When an O atom (bonded to 1 In and 2 Ga; 3.82 Å from the defect) at an O vacancy holding two H (charge +2; as one H on metal and a hydroxyl; the missing O was bonded to 2 In and 1 Zn; nearest metals In at 2.1 Å, Zn at 2.1 Å, In at 2.2 Å, Ga at 2.9 Å and Zn at 3.4 Å) in a-InGaZnO4 (cooling rate 3 K/ps) is calculated with r2SCAN (remark: such values missed their lab check; a learned potential made the glass), the oxygen-17 quadrupolar coupling C_Q is 4.85 MHz and the η (EFG) is 0.32.